Computed values

HSEsol gives a neutral Mo vacancy (next to 3 S and 3 Se) in Mo2SSe3 in P3m1 (24-atom cell) (remark: doubtful: the moment doesn't fit the electron count, so bands are partly filled on this k-mesh) a calculated ε(lowest unoccupied) − ε(highest occupied) of 0.000 eV, a net spin magnetic moment per cell of 1.5 μ_B and a largest single-site spin moment (m_max) of 0.286 μ_B.
DFT (PBE) predicts that a (100) slab of NiPt (~9 Å thick ({111} of the parent cubic lattice), outermost Pt replaced by Pd) has an electronic density of states near the Fermi level (within about 0.2 eV) of 1.516 states/eV per atom, a spin polarization near the Fermi level of -67.61 % and a largest single-site spin moment (m_max) of 0.899 μ_B.
r2SCAN meta-GGA gives VBr3 in R-3, No. 148 a largest single-site spin moment (m_max) of 1.847 μ_B.
DFT (PBEsol) predicts that Ga substituting for C (site 1 of 3) in C3GeSi6 in Cm (1 in 9) has an a of 5.877 Å, a cell parameter along the b axis of 3.396 Å, a unit-cell edge length c of 14.73 Å, an average distance from the dopant site to its 4 nearest neighbors of 2.298 Å and a change in cell volume per atom of 6.229 %.
PET-MAD-S 1.6 (machine-learned potential) predicts that Ti4Si3Ge in Fmmm, No. 69 has a polycrystalline shear modulus in the Voigt-Reuss-Hill approximation of 49.49 GPa, a Young's modulus (Voigt–Reuss–Hill average) of 131.8 GPa and a ν_VRH of 0.331.
DFT (PBE) predicts that a 2D slab of Ga4TeSeS2 has an effective mass of electrons of 0.19 m_e.
SCAN predicts that InScO3 in R32, No. 155 (remark: doubtful: it includes the strain energy of another functional's geometry) has a ΔE_f of -2.86 eV per atom.
r2SCAN+D3(BJ) predicts that MgCd2Cl6 in P-31m, No. 162 has an a of 6.519 Å, a unit-cell edge length c of 5.818 Å, a D_calc of 3.582 g/cm^3, an average nearest-neighbor distance of 2.539 Å and a mean interlayer distance of 5.818 Å.
PBE0@PBE predicts that the MgZnSSe(11-20) surface in P3m1, No. 156 (thickness t = 8.1 Å) has a calculated band gap of 4.30 eV.
DFT (PBEsol) predicts that a (110) film of InSb (about 9 Å thick, with Bi for the outermost Sb) has an ionization potential of 4.25 eV.
HSE06@PBE predicts that a sheet of Hg3AsSe3SI in P63mc (1 layer) (remark: doubtful) has an ionization potential of 6.26 eV.
DFT-LDA gives the TaMoN2(10-10) surface in P-3m1, No. 164 (thickness t = 4.9 Å) (remark: doubtful) an electronic density of states near the Fermi level (within about 0.2 eV) of 0.381 states/eV per atom.
HSE06@PBE gives the (11-20) surface of MgGeN2 in R3m (6.4 Å film) an ionization potential of 5.94 eV.
DFT (PBE) gives V_O⁰ (next to 1 W) in tetragonal WO3 in P4/nmm, No. 129 (32-atom cell, O-rich growth conditions) a formation energy E_f of 3.80 eV.
PBE+D3(BJ) predicts that a 2D slab of MoSeTe in Pmn21, No. 31 (N = 2 layers) has an average nearest-neighbor distance of 2.605 Å, a distance between the outermost atomic planes of 10.38 Å and a mean interlayer distance of 6.465 Å.
PET-OMAD-S (machine-learned potential) predicts that Ti2CuAl in Pmmm, No. 47 has a lowest zone-center optical phonon frequency (negative if imaginary) of 155.8 1/cm.
HSE06@PBE predicts that WMoS4 in Pmma, No. 51 has a calculated min. direct gap of 1.950 eV. Experimentally, Mo0.5W0.5S2 (alloy, P63/mmc) has a smallest direct gap of 1.86 eV (300 K, A exciton transition energy, exciton binding not added).
Stillinger-Weber (force field) predicts that Cd3Zn5S8 in Pm, No. 6 has a polycrystalline shear modulus in the Voigt-Reuss-Hill approximation of 35.87 GPa, a Young's modulus (Voigt–Reuss–Hill average) of 93.72 GPa, a maximum zone-centre phonon frequency ω_max of the modelled cell of 463.2 1/cm, a ν_VRH of 0.306, an isotropic aggregate V_P of 5.389 km s⁻¹ and a polycrystalline shear wave velocity of 2.847 km s⁻¹.
DFT (PBE) predicts that Ba2PbZr2TiO9 in P3m1, No. 156 has an effective mass of electrons of 0.99 m_e.
vdW-DF-C09 predicts that Sb4S3Te3 in Cm, No. 8 has a direction-averaged hole mass m_h (harmonic mean) of 0.235 m_e.
HSE06@PBE predicts that a (11-20) slab of InGaPAs (thickness: approx. 8 Å, indexing: ordered cell, substitution: Sb for outermost As) has a calculated band gap of 1.86 eV.
DFT (PBEsol) gives Na2SrCdSb2 in Pmc21 a ΔE_f of -0.62 eV per atom.
DFT (PBEsol) gives YNbSi4 in C2 (remark: doubtful: the average over energy may be far from the value at the Fermi level itself, and can even change the other way) an electronic density of states near the Fermi level (within about 0.4 eV) of 0.276 states/eV per atom.
DFT (PBEsol) gives Al_Cd in CdMnTi2O6 in Pc, No. 7 (on 1 of 4 sublattice sites) (remark: not the ground state) an a of 5.162 Å, a cell parameter along the b axis of 5.316 Å, a unit-cell edge length c of 9.129 Å, an average distance from the dopant site to its 8 nearest neighbors of 2.226 Å and a change in cell volume per atom of -2.020 %.